a-HfO2 (F coverage: 6.7 nm⁻²), reaction F* + Hf(MeCp)2Me(OMe) → Me* + Hf(MeCp)2F(OMe) (Hf(MeCp)2Me(OMe) = methoxo(methyl)bis(methylcyclopentadienyl)hafnium), 1.19 nm² cell by HSE06-D3(BJ)//r2SCAN+rVV10 (remark: r2SCAN+rVV10 missed its lab check on barriers; a lower path may exist; one patch of a glass that a learned potential made; the slab has a lower form) -> activation energy from the adsorbed state 1.81 eV, transition-state energy referenced to the reactants at infinite separation -0.39 eV
alpha-cristobalite SiO2(101) with 4.9 surface OCH3 sites/nm², reaction C-H* + RuO4 → C-(RuO4·H)*, 1.63 nm² cell by optB88-vdW//r2SCAN+rVV10 (remark: r2SCAN+rVV10 missed its lab check on barriers) -> activation energy from the adsorbed state 0.96 eV, transition-state energy referenced to the reactants at infinite separation 0.43 eV
clean (100)-oriented TiN surface, reaction [C4H9S]* + WOCl4 → Cl* + [C4H9S]WOCl3* at a full inhibitor layer of butanethiol (bound by BuSH → C4H9S* + ½ H2; 5.6 per nm²), less one molecule per cell,, 1.78 nm² cell, gas at 10 Pa by transition-state theory on optB88-vdW//r2SCAN+rVV10 (remark: not checked against measurements; from a constrained structure, not a true saddle; other bonds change too; the adsorbed precursor is ionized, so this holds only at about one per cell; the reference layer relaxed to a lower form; the top may be a constrained point on the way into the layer; with estimated vibrations) -> activation energy for reaction out of the adsorbed state from the Arrhenius equation at 400 °C 0.62 eV, log10 k_fwd (k_fwd in s⁻¹, adsorbed reactant) at 400 °C 7.5, log10 of the one-way (forward) rate per site in s⁻¹ at 400 °C, with no reverse reaction 1.6
clean W(110), MoCl5 adsorbed on a full inhibitor layer of butanethiol (bound by BuSH → C4H9S* + ½ H2; 6.1 per nm²), less one molecule per cell,, 1.48 nm² cell, gas at 10 Pa by transition-state theory on optB88-vdW//r2SCAN+rVV10 (remark: not checked against measurements; it binds more strongly between the inhibitors; the adsorbed precursor is ionized, so this holds only at about one per cell; the reference layer relaxed to a lower form; with estimated vibrations) -> log10 of the fractional coverage of physisorbed or chemisorbed intact molecules in equilibrium with the gas at 400 °C, not counting reactions 0.0